DFT results

Calculations on a substitutional niobium impurity at the rhenium site (site 1 of 2) in ReMoS2Te2 (P3m1, No. 156) (on 1 of 6 sublattice sites) with HSE06+D3(BJ) yield an electronic density of states near the Fermi level (within about 0.4 eV) of 0.290 states/eV per atom. With r2SCAN, we obtain for a substitutional tantalum impurity at the niobium site in Nb2ZrP (Cmcm, No. 63) (on 1 of 12 sublattice sites) an electronic density of states near the Fermi level (within about 0.4 eV) of 0.469 states/eV per atom. Calculations on a substitutional germanium impurity at the iron site in L21 AlFeCo2 (on 1 of 8 sublattice sites) with LDA yield an electronic density of states near the Fermi level (within about 0.4 eV) of 0.694 states/eV per atom, a spin polarisation near the Fermi level of -30.97 %, a net magnetic moment of the simulation cell (spin only) of 35.26 μB and a largest single-site spin moment (m_max) of 2.646 μB. With r²SCAN+D3(BJ), we obtain for Sb substituting for Ta in TaSn3S7Se (P3m1) (1 in 4) an electronic density of states near the Fermi level (within about 0.4 eV) of 0.142 states/eV per atom. With HSEsol, we obtain for Nb2TiK3O9 (P-3m1, No. 164) an electronic density of states near the Fermi level (within about 0.4 eV) of 0.321 states/eV per atom. Calculations on Mn substituting for Co in TaCoNiSi3 (R3m) (1 in 4) with HISS yield an electronic density of states near the Fermi level (within about 0.4 eV) of 0.159 states/eV per atom. Calculations on Ti6TaAlC4 (P-6m2) with PBEsol yield an electronic density of states near the Fermi level (within about 0.4 eV) of 0.465 states/eV per atom. With HSE12s, we obtain for Ta6Re6S23Cl (P1) an electronic density of states near the Fermi level (within about 0.4 eV) of 0.165 states/eV per atom. Calculations on Au2Ni7 (P-31m, No. 162) with HSE06 yield an electronic density of states near the Fermi level (within about 0.4 eV) of 0.296 states/eV per atom, a spin polarisation near the Fermi level of -41.08 % and a largest single-site spin moment (m_max) of 0.961 μB. With r²SCAN+SOC, we obtain for ZrSc2N2 (R-3m, No. 166) an electronic density of states near the Fermi level (within about 0.4 eV) of 0.517 states/eV per atom. With HSE06, we obtain for a neutral vacant silver site in AgNiS4 (P2/c, No. 13) (24-atom simulation cell) an electronic density of states near the Fermi level (within about 0.4 eV) of 0.432 states/eV per atom. With r2SCAN, we obtain for a substitutional lead impurity at the zirconium site in Nb3ZrC2N2 (P4/mmm, No. 123) (on 1 of 4 sublattice sites) an electronic density of states near the Fermi level (within about 0.4 eV) of 0.357 states/eV per atom. Calculations on Au5AgO4 (C2/m, No. 12) with r2SCAN yield an electronic density of states near the Fermi level (within about 0.4 eV) of 0.391 states/eV per atom and a formation energy referenced to the R-3m phases of Ag3O2 and Au3O2 of -20.68 meV per atom. Calculations on a substitutional arsenic impurity at the tin site in SnCuPd2 (P4/mmm, No. 123) (on 1 of 8 sublattice sites) with r2SCAN yield an electronic density of states near the Fermi level (within about 0.4 eV) of 0.479 states/eV per atom. With r2SCAN, we obtain for a substitutional aluminum impurity at the zinc site (6-fold site) in Zn5Sr (P6/mmm, No. 191) (on 1 of 30 sublattice sites) an electronic density of states near the Fermi level (within about 0.4 eV) of 0.346 states/eV per atom. With r²SCAN+rVV10, we obtain for CrW6Mo2 (Immm, No. 71) an electronic density of states near the Fermi level (within about 0.4 eV) of 0.499 states/eV per atom and a formation energy referenced to the I4/mmm phases of Mo8Cr and W8Cr of -2.752 meV per atom. Calculations on a neutral aluminum-on-copper antisite defect (site 1 of 2) in Al6Cu6Ca (C2/m, No. 12) (26-atom simulation cell) with r²SCAN+D3(BJ)-ATM yield an electronic density of states near the Fermi level (within about 0.4 eV) of 0.239 states/eV per atom. With r2SCAN, we obtain for a neutral germanium-on-tin antisite defect (site 1 of 6) in Sn3Ge3Si (P1, No. 1) (42-atom simulation cell) (remark: doubtful) an electronic density of states near the Fermi level (within about 0.4 eV) of 0.069 states/eV per atom. Calculations on a substitutional scandium impurity at the tantalum site in L21 AlCo2Ta (on 1 of 8 sublattice sites) with PBEsol yield an electronic density of states near the Fermi level (within about 0.4 eV) of 0.538 states/eV per atom, a spin polarisation near the Fermi level of 16.00 %, a net magnetic moment of the simulation cell (spin only) of 13.76 μB and a largest single-site spin moment (m_max) of 0.934 μB. With r2SCAN, we obtain for a neutral Cu-on-Pd antisite (next to 2 Cu, 3 In and 7 Pd) in Pd4CuIn (C2/m) (36-atom cell) an electronic density of states near the Fermi level (within about 0.4 eV) of 0.432 states/eV per atom. With HLE17, we obtain for a neutral copper-on-rhodium antisite defect (8-fold site) in Al2CuRh3 (P4/mmm, No. 123) (24-atom simulation cell) an electronic density of states near the Fermi level (within about 0.4 eV) of 0.339 states/eV per atom. With HISS, we obtain for a neutral hydrogen interstitial defect in Sc3Si5 (P31m, No. 157) (24-atom simulation cell) an electronic density of states near the Fermi level (within about 0.4 eV) of 0.219 states/eV per atom. Calculations on Al2InP2Sb (P3m1, No. 156) with r²SCAN-L (remark: doubtful: the average over energy may be far from the value at the Fermi level itself, and can even change the other way) yield an electronic density of states near the Fermi level (within about 0.4 eV) of 0.117 states/eV per atom. With LDA, we obtain for barium at a substitutional site in Nb (Im-3m, No. 229) (12.5% Ba-doped) an electronic density of states near the Fermi level (within about 0.4 eV) of 1.195 states/eV per atom. Calculations on Sn3ZnRh4Sr2 (P-4m2, No. 115) with r2SCAN yield an electronic density of states near the Fermi level (within about 0.4 eV) of 0.452 states/eV per atom. With r2SCAN, we obtain for a substitutional zinc impurity at the gallium site in Ga2Cu9Sc (C2/m, No. 12) (on 1 of 6 sublattice sites) an electronic density of states near the Fermi level (within about 0.4 eV) of 0.445 states/eV per atom. With r2SCAN, we obtain for a substitutional niobium impurity at the scandium site in ScTe (P63/mmc, No. 194) (on 1 of 16 sublattice sites) an electronic density of states near the Fermi level (within about 0.4 eV) of 0.680 states/eV per atom. Calculations on HfTa2TiO8 (Cm) with SG4 yield an electronic density of states near the Fermi level (within about 0.4 eV) of 0.276 states/eV per atom. With PBEsol, we obtain for a neutral vacant rhodium site in RhMg2 (I4/mmm, No. 139) (27-atom simulation cell) an electronic density of states near the Fermi level (within about 0.4 eV) of 0.363 states/eV per atom. Calculations on AgTl5O2S (P4/mmm, No. 123) with HSE06 yield an electronic density of states near the Fermi level (within about 0.4 eV) of 0.073 states/eV per atom. With PBEsol, we obtain for Cl substituting for C (next to 4 Nb and 1 Ta) in TaNbC2 (P-3m1) (1 in 16) an electronic density of states near the Fermi level (within about 0.4 eV) of 0.385 states/eV per atom. With TM, we obtain for a substitutional rhodium impurity at the copper site in auricupride (Cu3Au) (16.7% Rh-doped) an electronic density of states near the Fermi level (within about 0.4 eV) of 0.452 states/eV per atom.